First-principles data

compound  space group  method  remark  result  measured
Ca2NiNbO6  P21/m  r2SCAN+U  -  first-neighbor distance r(Nb–O) 1.96 Å; first-neighbor distance r(Ni–O) 1.98 Å; first-neighbor distance r(Ca–O) 2.31 Å  -
BaGa4Pd6  P-6m2  r²SCAN  -  R at λ = 450 nm 51 %; R at λ = 550 nm 52 %; R at λ = 633 nm 55 %; R at λ = 650 nm 56 %  -
CoCuFe2N  P4/mmm  r²SCAN  -  unscreened intraband plasma energy 3.59 eV; smallest principal Drude plasma energy ħω_p 3.31 eV; lowest plasmon energy 12.65 eV; percentage of solar radiation absorbed by an opaque slab 49 %; VLT (10 nm film) 30 %; hyperbolic bandwidth 0.00 eV  -
ordered K0.5Na1.5NpS3  C2/m  r2SCAN shifted to the HSE06 gap  -  n(589 nm) at 17° from c 2.22; n (λ = 589 nm, E at 12° to b) 2.41; refractive index at 589 nm in a direction 31° from the a axis 2.53  -
Pd4Sb4Ti3  I-42m  r²SCAN  -  first-neighbor distance r(Ti–Pd) 2.59 Å; first-neighbor distance r(Pd–Sb) 2.63 Å  -
Ag3Al6Zn2  R-3m  r²SCAN  -  first-neighbor distance r(Zn–Al) 2.72 Å; first-neighbor distance r(Ag–Al) 2.79 Å  -
I2O8U  P21/c  r²SCAN  -  enthalpy of formation -1.37 eV per atom  I2O8U (phase not stated): formation enthalpy -1461.3 kJ/mol (298.15 K)
F8Mo2O  C2/m  r2SCAN+U+rVV10 shifted to the HSE06 gap  -  threshold energy for direct absorption of 10 per micrometer 1.82 eV; η_max of an ideal 0.5 μm thick solar cell (direct transitions only) 23.8 %  -
C16H17IO3  P-1  r2SCAN+rVV10  -  I 5p PDOS per atom integrated over occupied states 4.9; barycentre of the filled part of the I 5p band referenced to the valence band edge Ev -1.95 eV  -
Bi2GeTi6  P-62m  r²SCAN  metallic, and in good metals electrons carry most of the heat  bulk/shear modulus ratio 2.27; longitudinal acoustic velocity 4.86 km/s; S-wave velocity VS 2.56 km/s; Debye-averaged speed of sound 2.86 km/s; Debye temperature 320 K; κph,min 0.78 W/mK  -
Ni2SbSc5  I4/mcm  r²SCAN  -  logarithmic derivative of the magnetic moment with respect to volume 17.4; modulus of hydrostatic compression 78.4 GPa  -
AgCl8Cu2Ir  P-1  r2SCAN+U  -  largest spin magnetic moment in an atom-centered sphere 0.22 μB  -
Y2PtSb  Amm2  r2SCAN+rVV10  -  plasma frequency 3.25 eV; root-mean-square Fermi velocity 5.14 ×10⁵ m/s; bulk resistivity × electron mean free path 25.3 ×10⁻¹⁶ Ω m²; minimum unscreened plasma frequency 2.31 eV; maximum plasma frequency 4.31 eV; ρ0λ along the best axis 15.6 ×10⁻¹⁶ Ω m²  -
Ca3Pt7B2  R-3m  r²SCAN  -  ρ × λ (worst axis) 40.1 ×10⁻¹⁶ Ω m²  -
C4H12ClP  P63mc  r2SCAN+rVV10  -  electron effective mass 0.62 m₀  -
CaCrF6In2  Pmmn  r2SCAN+U  -  net magnetic moment μ 0.00 μB per atom  -
AlAm3CoS7  P63  r²SCAN  -  first-neighbor distance r(Al–S) 2.22 Å; first-neighbor distance r(Co–S) 2.32 Å; first-neighbor distance r(Am–S) 2.80 Å  -
NbNi6Ti  P-6m2  r²SCAN  -  magnitude of the Nb quadrupole coupling constant 44.8 MHz; highest nuclear quadrupole resonance frequency of niobium 7.47 MHz  -
Br4CsOPa  C2/m  r2SCAN+rVV10  -  enthalpy of formation -2.25 eV per atom  -
Cu5Ge2Mn  P4/mmm  r²SCAN  -  average Mn Bader charge 0.66 e; average Cu Bader charge -0.03 e; average Ge Bader charge -0.26 e  -
Co2Ni  P-3m1  r²SCAN  -  logarithmic derivative of the magnetic moment with respect to volume 0.47; modulus of hydrostatic compression 225 GPa  -
Ag2CuSbS4  I-42m  r²SCAN  -  Ag-4d N(EF) per eV per Ag atom 0.002; Cu-3d N(EF) per eV per Cu atom 0.006; Sb-5s N(EF) per eV per Sb atom 0.00; Sb-5p N(EF) per eV per Sb atom 0.00; S-3p N(EF) per eV per S atom 0.004  -
Ba2IrO6Sc  Fm-3m  r²SCAN  -  Curie temperature (Tc) 241 K; TMF 323 K; TCW 323 K; magnon band width 129 meV  -
Mn2Pd6Pt  C2/m  r²SCAN  -  enthalpy of formation -0.34 eV per atom  -